Computed values

We ran WC on BaPdP (No. 194) and found that its lowest optical phonon at the zone centre (negative if imaginary) is 68.33 cm⁻¹.